Crystal & Symmetry & Method & Formation energy from the elements [eV per atom] \\
\hline
BeMg3TeS3 & Amm2 & DFT-r2SCAN & -1.33 \\
CdSiSbAs & I212121 & DFT-PBEsol & 0.02 \\
LiBi & Pm-3m & TPSS & -0.40 \\
Al4NAsSb2 & P3m1 & PET-OMat-S (machine-learned potential) & -0.13 \\
Eu2In6Cd & P-3m1 & DFT-HSE06 & -0.38 \\
FrRb2NbTe4 & I-42m & PET-MAD-S 1.6 (machine-learned potential) & -1.00 \\
SrSnHf2O6 & P4/mmm & SevenNet-0 (machine-learned potential) & -2.94 \\
CoPt2Ni & P4/mmm & OFR2 & -0.10 \\